Simulation summary

initially bare β-Si3N4(10-10), after adsorbing 1.5 HF per nm², 1.32 nm² cell / rev-vdW-DF2//r2SCAN+rVV10 (remark: a rebuilt layer, which a real surface needn't reach) / modification-induced vacuum level shift, measured against the potential deep inside the slab: -0.31 eV
Si₀.₅Ge₀.₅(100)-(2×1) with one H per dimer atom, after substituting Br for 4.9 H per nm², 1.23 nm² surface cell / r2SCAN+rVV10 (remark: one random arrangement of the alloy; this method missed its lab check on level shifts) / modification-induced vacuum level shift, measured against the potential deep inside the slab: 0.87 eV
siloxane-bridged α-quartz SiO₂(0001) with 1.4 HCl/nm² adsorbed on the bare surface, 1.44 nm² surface cell / r2SCAN+rVV10 (remark: a rebuilt layer, which a real surface needn't reach) / modification-induced vacuum level shift, measured against the potential deep inside the slab: -0.22 eV
initially clean wurtzite ZnO(101̄0) surface after adsorption of 3.0 HCl molecules per nm², 1.34 nm² surface cell / r2SCAN+rVV10 / modification-induced vacuum level shift, measured against the potential deep inside the slab: 0.73 eV
hydroxylated monoclinic HfO₂(1̄11) with terminal and bridging OH coverages of 2.3 and 2.3 per nm², in which 4.6 OH per nm² have been replaced by Cl, 1.31 nm² surface cell / r2SCAN+rVV10 / modification-induced vacuum level shift, measured against the potential deep inside the slab: 1.06 eV
restructured amorphous Al₂O₃ surface bearing OH groups following uptake of 3.6 HCl per nm², 1.11 nm² surface cell / rev-vdW-DF2//r2SCAN+rVV10 (remark: a rebuilt layer, which a real surface needn't reach; one patch of a glass that a learned potential made) / modification-induced vacuum level shift, measured against the potential deep inside the slab: 1.83 eV
Si(100)-(2×1) surface with every dimer terminated by one H per atom, loaded with 1.7 HCl/nm², 1.18 nm² surface cell / HSE06//r2SCAN+rVV10 (remark: a rebuilt layer, which a real surface needn't reach; r2SCAN+rVV10 missed its lab check on level shifts) / modification-induced vacuum level shift, measured against the potential deep inside the slab: 0.41 eV
restructured amorphous InGaZnO₄ surface bearing OH groups following uptake of 3.4 HF per nm², 1.16 nm² surface cell / HSE06//r2SCAN+rVV10 (remark: a rebuilt layer, which a real surface needn't reach; one patch of a glass that a learned potential made) / modification-induced vacuum level shift, measured against the potential deep inside the slab: 0.61 eV